Computed values

- VBPO (space group P4/nmm): SevenNet-0 (machine-learned potential) (remark: doubtful: it relaxed to a cell whose proportions differ from the given one's by over 8%) lowest optical phonon at the zone centre (negative if imaginary) -148.0 cm⁻¹